| crystal | system | theory | remark | result |
|---|---|---|---|---|
| zircon-type HfSiO$_{4}$ | pair made of P on the Si site and the Hf vacancy | r²SCAN | P_Si–v_Hf can rearrange into a lower defect | transition level ε(−/3−) measured from the VBM 0.97 eV |
| monoclinic ZrO$_{2}$ | pair made of Ga on the Zr site and Hf on the Zr site | PBE0 | - | transition level ε(0/−) measured from the VBM 1.16 eV |